Computed values

* hydroxylated monoclinic HfO2(-111) surface (2.3 terminal OH/nm², 2.3 bridging OH/nm²), Cl atom (in Cl3HMoO; bonded to Mo) of the adsorbed product of the step O-MoCl4* + H2O → O-MoCl3(OH)* + HCl (earlier: MoCl5 binds at O-H and loses Cl as HCl), surface concentration Γ = 0.76 nm⁻²: PBEsol ΔSCF on r2SCAN+rVV10 geometries (remark: its lab check passed, but had no case like this; the product may have lower forms) Cl 2p3/2 core-level binding energy (CLBE, from the surface's pre-adsorption vacuum level, aligned to one measured peak) 203.69 eV
* gas-phase oxidative addition Rh[MeNC(Me)NMe](CO) + CH3CH2I → Rh[MeNC(Me)NMe](C2H5)I(CO), Me-amd: N,N'-dimethylacetamidinate: transition-state theory with Eckart tunneling on ωB97M-V//ωB97X-D3(BJ) (remark: this method missed its lab check on rates; overstated, as the saddle lies below the reactants; may be far slower at low pressure; backside and radical paths weren't searched) log10 of the high-pressure-limit rate constant (cm³ molecule⁻¹ s⁻¹) at 100 °C -11.7, log10 of the high-pressure-limit rate constant (cm³ molecule⁻¹ s⁻¹) at 200 °C -12.6, log10 of the high-pressure-limit rate constant (cm³ molecule⁻¹ s⁻¹) at 300 °C -13.2, log10 of the high-pressure-limit rate constant (cm³ molecule⁻¹ s⁻¹) at 400 °C -13.6